## KAcCl4 in No. 227
PET-MAD-S 1.6 (machine-learned potential) results
atomic volume: 31.1 A^3/atom

## Al5B2P2As5 in No. 160, Pb_Al (site 2 of 5), site fraction 1/15
PBEsol+D3(BJ) results
remark: doubtful: it includes the strain energy of another functional's geometry
ΔE_sub: 2.46 eV